{"formula": "NaScF4", "sg": "P-6, No. 174", "case": "+2% biaxial strain in the (11-20) plane", "xc": "DFT (PBEsol)", "calculated band-gap energy [eV]": 5.92}
{"formula": "Na2ClBr", "sg": "P4/mmm", "xc": "MACE-MPA-0 (machine-learned potential)", "ΔE_f [eV atom⁻¹]": -1.65}
{"formula": "Sn2SSe3", "sg": "P-3m1", "xc": "PET-OMat-S+D3(BJ) (machine-learned potential)", "V/N [Å3/atom]": 24.8}
{"formula": "Cd3PAs", "sg": "P3m1", "case": "at 2 GPa", "xc": "DFT (PBEsol)", "calculated band-gap energy [eV]": 0.00}
{"formula": "BiSb3Se3Te3", "sg": "R3m, No. 160", "xc": "PET-OMAD-S+D3(BJ) (machine-learned potential)", "bulk modulus B_0 [GPa]": 48}
{"formula": "SrCaRu2O6", "sg": "I-42m, No. 121", "case": "+1% biaxial strain in the (001) plane", "xc": "DFT (PBE)", "magnetic moment per atom [μB/atom]": 0.38}
{"formula": "Mg6SeTe5", "sg": "Cmmm", "xc": "DFT (r2SCAN)", "longest Te–X distance (X = first-shell neighbor) [Å]": 3.176}
{"formula": "KSn2SbF2", "sg": "P-6m2, No. 187", "case": "at 2 GPa", "xc": "DFT (PBE)", "mean density of states in a window of roughly ±0.2 eV centred on E_F [states/eV per atom]": 0.123}
{"formula": "MgCo2O4", "sg": "Pmmn, No. 59", "case": "-1.2% biaxial strain in the (100) plane", "xc": "DFT (r2SCAN)", "V/N [Å3/atom]": 9.3}
{"formula": "NiFe", "sg": "Pm-3m, No. 221", "case": "on the lattice of NiZn", "xc": "LAK", "magnetic moment per atom [μB/atom]": 1.95, "experiment": "unstrained Fe0.5Ni0.5 (alloy, Fm-3m): saturation moment per atom 1.56 μB (single crystal, 300 K, disordered, volume magnetization)"}
{"formula": "NiAl3", "sg": "R-3m, No. 166", "xc": "DFT (PBEsol)", "mean carrier speed at the Fermi energy [10⁵ m/s]": 6.974}
{"formula": "InGa3Al2N6", "sg": "P3m1", "case": "+2% biaxial strain in the (11-20) plane", "xc": "DFT (PBEsol)", "strain perpendicular to the (11-20) plane [%]": -1.220}
{"formula": "Li2TaNbO6", "sg": "R-3, No. 148", "xc": "DFT (LDA)", "remark": "doubtful: it includes the strain energy of another functional's geometry", "ΔE_f [eV atom⁻¹]": -2.94}
{"formula": "HfTi4NbC6", "sg": "P3m1, No. 156", "xc": "DFT (PBEsol)", "D_calc [g cm⁻³]": 7.059, "avg. NN distance r_NN [Å]": 2.179, "a-axis length [Å]": 3.101, "unit-cell edge length c [Å]": 15.11, "mean Ti-site bond distance (CN = 6) [Å]": 2.170}
{"formula": "Pb2LaTaO6", "sg": "C2/m", "xc": "MACE-MPA-0+D3(BJ) (machine-learned potential)", "lowest optical-branch frequency at the BZ center (negative for an imaginary mode) [1/cm]": -34.68}
{"formula": "SnGe3O4", "sg": "Pm, No. 6", "xc": "rev-vdW-DF2", "V/N [Å3/atom]": 16.7}
{"formula": "w-BN", "sg": "P63mc", "case": "+1.5% biaxial strain in the (0001) plane", "xc": "DFT (PBE)", "strain energy [meV/atom]": 8.178, "average in-plane stress (tensile positive) [GPa]": 14.66}
{"formula": "In7GaTe4Se4", "sg": "Pm", "case": "-2% uniaxial strain along [100]", "xc": "MACE-MPA-0+D3(BJ) (machine-learned potential)", "strain energy [meV/atom]": 1.802, "uniaxial stress (+ tensile, − compressive) [GPa]": -0.898}
{"formula": "HfNb2C2Si", "sg": "P3m1, No. 156", "xc": "MACE-MPA-0 (machine-learned potential)", "remark": "without LO-TO splitting", "maximum zone-center phonon frequency (no LO-TO splitting) [1/cm]": 566}
{"formula": "Ba2BiSbO6", "sg": "P4/mmm", "xc": "DFT (PBEsol)", "ΔE_f [eV atom⁻¹]": -2.04}
{"formula": "Tl2VCS", "sg": "P-6m2", "case": "no spin", "xc": "PW91", "V/N [Å3/atom]": 20.3}
{"formula": "Zn2SSe", "sg": "F-43m, No. 216", "xc": "DFT (PBE)", "relative energy vs. R3m ordering [meV/atom]": 0.096}
{"formula": "Ag5Cl3I2", "sg": "Immm, No. 71", "case": "+2% biaxial strain in the (001) plane", "xc": "GFN1-xTB (tight binding)", "remark": "doubtful", "hole effective mass m_h* harmonically averaged over directions [m_e]": 0.637}
{"formula": "W2O3Se3", "sg": "Cmm2", "case": "at 2 GPa", "xc": "r²SCAN+D3(BJ)-ATM", "V/N [Å3/atom]": 22.9}
{"formula": "In3As2Sb", "sg": "P2/m, No. 10", "xc": "DFT (PBEsol)", "mean density of states in a window of roughly ±0.4 eV centred on E_F [states/eV per atom]": 0.507}
{"formula": "AuBr", "sg": "P42/ncm", "case": "-1% uniaxial strain along [100]", "xc": "PBE+D3(BJ)", "lowest optical-branch frequency at the BZ center (negative for an imaginary mode) [1/cm]": 21.29, "average high-frequency dielectric constant": 6.365, "mean long-wavelength refractive index": 2.523}
{"formula": "TaNbCo4", "sg": "R-3m, No. 166", "case": "spins ferromagnetic", "xc": "BLYP", "magnetic moment per atom [μB/atom]": 0.00}
{"formula": "HfMoS4", "sg": "P-6m2, No. 187", "xc": "PBE+D3(BJ)", "ΔE_f [eV atom⁻¹]": -1.17}
{"formula": "SbAsN2", "case": "sheet, +2.25% biaxial strain in its plane", "xc": "revPBE", "ionization potential [eV]": 4.67}
{"formula": "ZrTaC2", "sg": "R-3m", "case": "-1% uniaxial strain along [0001]", "xc": "DFT (PBEsol)", "average strain perpendicular to the loading direction [%]": 0.251}
{"formula": "CaGaSnH", "sg": "P3m1, No. 156", "xc": "PET-OMAD-S (machine-learned potential)", "remark": "without LO-TO splitting", "maximum zone-center phonon frequency (no LO-TO splitting) [1/cm]": 1252}
{"formula": "WMoS3Te", "sg": "P3m1, No. 156", "case": "-1.5% biaxial strain in the (0001) plane", "xc": "GW (G0W0@PBE)", "calculated direct gap E_g,dir [eV]": 1.538}